PBEsol+DMFT predicts that Ge₂NbSi₂Ti in C2, no. 5 has a largest paramagnetic-state d-shell local moment at long times of 0.098 μ_B, a highest instantaneous on-site magnetic moment of the d electrons of 1.719 μ_B and a mass enhancement factor of 1.082. SevenNet-0 (machine-learned potential) predicts that hexagonal MnCoGe in P63/mmc (-1.5% uniaxial strain along [11-20]) has a strain energy of 1.637 meV atom⁻¹ and a uniaxial stress (+ tensile, − compressive) of -2.798 GPa. PET-OMat-S (machine-learned potential) gives HfMnIrRh in F-43m a lowest zone-center optical phonon frequency (negative if imaginary) of 138.9 1/cm. PBEsol gives palladinite (OPd) a bulk modulus B of 184 GPa. M05 gives orthorhombic MgN₂Si (+1.2% uniaxial strain along [100]) a calculated E_gap of 6.90 eV. In the lab, unstrained MgN2Si (Pna21) shows a band gap of 5.6 eV (X-ray emission and absorption). HSE06 predicts that NiPt₂Si₆ in P3̄m1, no. 164 has a density of states within about 0.2 eV of the Fermi energy of 0.241 states/eV per atom. rVV10 predicts that 2H-Te₂W in P6₃/mmc, no. 194 (remark: doubtful) has a κL along the c axis at 300 K of 2.316 W/m-K. PET-OMat-S (machine-learned potential) predicts that AlB₂Mn₂ MAB phase in Cmmm, no. 65 (+1% uniaxial strain along [100]) has a lowest zone-center optical phonon frequency (negative if imaginary) of 217.8 1/cm.